With r2SCAN meta-GGA, we obtain for stannite Cu2CdSnSe4 in I-42m a calculated density of 5.70 g/cc, a signed distance to the hull of all other phases (positive above) of 5 meV/atom, an atomisation energy per atom of 3.23 eV atom⁻¹ and a Fermi-level density of states of 0.00 per eV per atom. In experiments on it, the density is 5.77 g/cm³ (tetragonal).
Calculations on InTaF6 in R-3 with r2SCAN+U yield a calculated density of 4.47 g/cc and a signed distance to the hull of all other phases (positive above) of -43 meV/atom.
Calculations on Pb3SnTe4 in P4/mmm, No. 123 with r2SCAN meta-GGA yield a calculated density of 7.57 g/cc, a signed distance to the hull of all other phases (positive above) of 5 meV/atom and an atomisation energy per atom of 3.04 eV atom⁻¹.
Calculations on YMg2Ir3 in P-3m1, No. 164 with r2SCAN meta-GGA yield a calculated density of 11.94 g/cc, a signed distance to the hull of all other phases (positive above) of 138 meV/atom, an atomisation energy per atom of 5.29 eV atom⁻¹ and a Fermi-level density of states of 0.38 per eV per atom.
With r2SCAN+rVV10, we obtain for 1T-SnSe2 in P-3m1 a calculated offset of the lowest direct gap above the band gap Eg in a free-standing single layer of 0.35 eV, a monolayer ionization potential of 6.34 eV, a vacuum level offset ΔE_vac between the two sides of an isolated layer of 0.00 eV, a calculated band gap shift of the free-standing single layer relative to the bulk of 0.20 eV and an isolated-layer net areal moment density m/A of 0 μB per nm².
Calculations on Sm3Fe4ThO12 in P1, No. 1 with HSE06 hybrid DFT yield a volume per atom of 12 Å^3/atom.
With r2SCAN meta-GGA, we obtain for Ca2MnReO6 in R3, No. 146 a volume per atom of 12 Å^3/atom.
With r2SCAN meta-GGA, we obtain for V2Be3Ge in P6_3/mmc, No. 194 (without spin polarization) a bulk modulus B0 of 176 GPa.
With r2SCAN+U, we obtain for AgNiPt2O6 in Immm, No. 71 a calculated energy gap of 0.0 eV.
With HSEsol, we obtain for Na2CdSiS4 in I-4, No. 82 a volume per atom of 24 Å^3/atom.
With GGA-PBE, we obtain for Cs2LaIO6 in Fm-3m, No. 225 a calculated density of 6.14 g/cc, a signed distance to the hull of all other phases (positive above) of 4 meV/atom and an atomisation energy per atom of 4.13 eV atom⁻¹.
With r2SCAN+rVV10, we obtain for SiAs2 in P-42m a calculated density of 4.50 g/cc, a signed distance to the hull of all other phases (positive above) of 132 meV/atom, an atomisation energy per atom of 3.62 eV atom⁻¹ and a Fermi-level density of states of 0.24 per eV per atom. Measurements on SiAs2 (Pbam) find a density of 4.3 g/cm³.
Calculations on LaMnSbO in P4/nmm, No. 129 (transition: Néel) with r2SCAN linear response yield a Weiss constant θ from linear-response Jij of -2065 K.
With PBEsol+DMFT at 600 K, paramagnetic, we obtain for cubic perovskite BaMoO3 a DMFT mass renormalization of 1.7, a γ_DMFT per f.u. of 9.1 mJ/(mol K²), a largest DMFT instantaneous local moment m_inst along the spin quantisation axis of 1.83 μ_B, a largest long-time local moment (z component, paramagnetic DMFT) of 0.7 μ_B and a DMFT-calculated electronic gap of the paramagnet of 0.0 eV.
Calculations on Rb2MgSiS4 in I-42d, No. 122 with r2SCAN+rVV10 yield a calculated density of 3.00 g/cc, a signed distance to the hull of all other phases (positive above) of 84 meV/atom and an atomisation energy per atom of 3.91 eV atom⁻¹.
With GGA-PBEsol, we obtain for MgReH8 in C2/m a calculated energy gap of 3.1 eV.